DFT results

Crystal	Symmetry	System	Theory	Workfunction [eV]
Ir2La	Fd-3m	(111) facet	DFT-r2SCAN	2.8